ZnTe (F-43m) with 6.25% of the Zn atoms replaced by Na (1.1×10²¹ cm⁻³) (periodic array of neutral dopants, at the undoped r2SCAN+rVV10 lattice, no spin-orbit coupling) was studied in HSE06 on r²SCAN geometries (remark: not checked against measurements), where its band velocity relative to the undoped band's (corrected for the array's band folding, at the Fermi surface) equals 0.87, its spectral weight kept by the unfolded band (at the Fermi surface) equals 81 %, its share of the band on Na (at the Fermi surface) equals 0.3 % and its share of the band on the replaced atom before doping (at the Fermi surface) equals 0.9 %.

gaseous Si(SiH3)Cl3 (name: trichloro(silyl)silane) was studied in binary-encounter-Bethe (BEB) theory on G0W0 levels//ωB97X-D3(BJ) (remark: not checked against measurements), where its total electron-impact ionization cross section at 12 eV equals 0.167 Å², its total electron-impact ionization cross section at 15 eV equals 2.21 Å², its total electron-impact ionization cross section at 20 eV equals 6.70 Å², its total electron-impact ionization cross section at 30 eV equals 12.6 Å², its total electron-impact ionization cross section at 50 eV equals 16.9 Å² and its total electron-impact ionization cross section at 70 eV equals 17.4 Å².

The band of the Si-H stretch of SiH bonded to Ge and two Si (one mode per cell) beside the reacting site before the step BH3(g) → BH2* + H* (at two bonded surface atoms (bare Ge and bare Ge)) on otherwise H-saturated Si(110) surface (1.3 nm² cell) was studied in GGA-PBEsol, where its mean length of the stretching bonds equals 1.513 Å.

Within LAK on r²SCAN geometries, anatase TiO2 (I41/amd) with a 1.56% Zr fraction on the Ti sublattice (4.6×10²⁰ cm⁻³) (periodic array of neutral dopants, at the undoped r2SCAN lattice, no spin-orbit coupling) (remark: not checked against measurements) is found to have a band velocity relative to the undoped band's (corrected for the array's band folding, conduction band, at the level that one electron per dopant would reach) of 1, a spectral weight kept by the unfolded band (conduction band, at the level that one electron per dopant would reach) of 99 %, a share of the band on Zr (conduction band, at the level that one electron per dopant would reach) of 0.2 % and a share of the band on the replaced atom before doping (conduction band, at the level that one electron per dopant would reach) of 1.5 %.

Within harmonic transition-state theory on optB88-vdW//rev-vdW-DF2, ring ligand loss from adsorbed Ni(cyclo[CCHCHCHCH])(NO) to give Ni(NO)* and cyclo[CCHCHCHCH]* on the Al termination of Ni2Al3(10-11) (remark: the same calculation in rev-vdW-DF2 missed its lab check on barriers; a ligand is bound by another atom than usual; the surface itself rearranges; a lower path, on which other bonds change too, may exist; a lower minimum than the products' lies just after the saddle; DFT didn't follow the whole path) is found to have a log10 of the backward rate constant in s⁻¹ (300 °C, per site at unit coverages) of -4.5.

An O atom (bonded to 2 In and 2 Zn; 3.80 Å from the defect) at interstitial H (charge -1; as a hydroxyl; nearest metals Zn at 2.2 Å, Zn at 2.4 Å, Zn at 2.5 Å, In at 2.7 Å and In at 2.7 Å) in amorphous In-Zn-O with In:Zn = 1:2 was studied in HSE06 on r²SCAN geometries (remark: such values missed their lab check; a learned potential made the glass; metals trap two of the electrons, and in HSE06 such forms are almost never as stable as charge +1; includes a lasting rearrangement of the glass), where its quadrupole coupling C_Q of ¹⁷O equals 1.48 MHz.

Within HISS, N on O's site in amorphous In-Ga oxide (In:Ga = 1:5) (remark: a learned potential made the glass; not checked against measurements, and a related check on crystals missed) is found to have a standard deviation over sites of the reaction energy of filling the O vacancy (from ½N2, charge 0 when empty and -1 when filled, Fermi level at the conduction band minimum) of 0.67 eV.

Within r²SCAN on r²SCAN+rVV10 geometries, a C atom (in a molecule with no bond to the surface; bonded to 2 H and 2 C; one of 2 alike) of intact adsorbed (benzene)(1,3-cyclohexadiene)ruthenium on hydroxylated α-Al2O3(0001), with 15.3 bridging OH per nm² (coverage 0.73 per nm²) is found to have a Bader charge of C (ground state) of 0.07 e, a Bader charge of C (with the core hole, counting its charge) of -1.06 e and an adsorbate's gain of Bader electrons with the core hole (which overstates the charge transfer) of 0.05.